## amorphous HfO2 with 6.7 F per nm², reaction Hf(OCH3)3* + F* + Si(CH3)3(OCH3)(g) → Hf(OCH3)4* + SiF(CH3)3(g) at a top Hf atom (originally bonded to 5 F and 1 O), 1.19 nm² cell
HSE06-D3(BJ)//r2SCAN+rVV10 results
remark: not checked against measurements; one patch of a glass that a learned potential made; the surface is metastable, as it has a lower form
reaction energy ΔE for taking up the ligand: -0.27 eV

## α-Al2O3(0001) slab with a fluorinated surface holding 15.3 F per nm², reaction Al(CH3CN)* + CH3CN(g) → Al(CH3CN)2* at a top Al atom (originally bonded to 3 O and 3 F), A = 1.37 nm² per surface cell
HSE06-D3(BJ)//r2SCAN+rVV10 results
remark: not checked against measurements; a state may be metastable
reaction energy ΔE for taking up the ligand: -1.13 eV

## five-coordinate site of α-AlF3(01-12), reaction Al* + F* + SiCl4(g) → AlCl* + SiFCl3(g) at a top Al atom (originally bonded to 5 F), A = 1.92 nm² per surface cell
ωB97M-V//r2SCAN+rVV10 results
remark: not checked against measurements; a state may be metastable
reaction energy ΔE for taking up the ligand: 0.44 eV